Simulation summary

With r²SCAN+rVV10, we obtain for hexagonal tungsten mononitride (10-10) grown on monoclinic arsenic telluride (100) a shortest nearest-neighbour distance across the interface of 3.09 Å and an interfacial dipole energy of 0.31 eV.